r2SCAN run on Sr2Cu2CoO2Se2 (I4/mmm) finished: shear modulus G = 38.0 GPa, E-modulus = 99.2 GPa, lateral contraction ratio ν = 0.30, ρ = 6.13 g cm⁻³, bulk modulus under hydrostatic loading = 79.8 GPa, universal elastic anisotropy index = 0.56
r²SCAN+rVV10 run on KZnInCl4 (#11) finished: shear modulus G = 4.8 GPa, E-modulus = 13.2 GPa, lateral contraction ratio ν = 0.37, ρ = 3.12 g cm⁻³, bulk modulus under hydrostatic loading = 16.2 GPa, universal elastic anisotropy index = 11